DFT results

| Compound | Space group | Case | Functional | Remark | Result |
|---|---|---|---|---|---|
| NaCuZnSnS4 | I-4 | - | TASK | - | computed band gap 1.25 eV |
| TaSSe | R3m | sheet, 1 layer | r²SCAN+rVV10 | doubtful: it includes the strain energy of another functional's geometry | energy of formation -1.01 eV/atom |
| InGa2P2Sb | Imm2, orthorhombic | point defect Ge_P (next to 4 Ga), site fraction 1/10 | r²SCAN+rVV10+SOC | - | computed widest gap near the Fermi level 0.290 eV; computed gap between filled and empty levels 0.000 eV |
| Y2WO6 | P42/mnm, tetragonal | point defect Sr_Y, site fraction 1/8 | MS-PBEl | doubtful: the cells may be in different spin or electronic states, so their differences needn't come from the stated change | computed widest gap near the Fermi level 2.836 eV |
| Mg4SnSiO8 | P3m1, trigonal | neutral point defect Sn_i, 42-atom cell, chemical potentials of the pure elements | MACE-MPA-0 (machine-learned potential) | - | defect formation energy 2.66 eV |
| MgCd2SSe2 | Imm2, orthorhombic | - | PET-MAD-S 1.6 (machine-learned potential) | - | bulk modulus 52 GPa |
| Y2NbIr3 | P63/mmc, hexagonal | point defect Sc_Nb, site fraction 1/6 | r²SCAN+SOC | doubtful: it includes the strain energy of another functional's geometry | substitution energy -0.40 eV |
| alpha-NiMoO4 | C2/m, monoclinic | point defect Ga_Ni (site 1 of 2), site fraction 1/4 | PBEsol+U | - | net spin moment of the cell 5 μB; largest spin moment on one atom 1.630 μB |
| NbWMoS6 | P3m1 | Sb substituting for S (site 1 of 6), 1 in 24 | r²SCAN+SOC | doubtful: it includes the strain energy of another functional's geometry | substitution energy 2.24 eV |
| A15 Mo3Si | - | point defect Ta_Mo, site fraction 1/24 | r2SCAN | - | substitution energy -0.31 eV |
| CoAl2 | P4/mmm, tetragonal | point defect Si_Al, site fraction 1/16 | HSE06 | - | density of states within about 0.4 eV of the Fermi level 0.322 states/eV per atom |
| Na2AgCl3 | I4/mmm | - | PET-MAD-S 1.6 (machine-learned potential) | without LO-TO splitting | top optical phonon 185 cm-1 |